HSE06 gives Te_Se in antimonselite (antimony selenide) (4c Wyckoff site, 3 Sb neighbors, mean distance 2.87 Å) a distance from the Te atom to its nearest neighbour, Se (charge +2) of 2.57 Å, a displacement of the Te atom from the lattice site (charge +2) of 0.75 Å, a distance from the Te atom to its nearest neighbour, Sb (charge 0) of 2.85 Å and a displacement of the Te atom from the lattice site (charge 0) of 0.11 Å.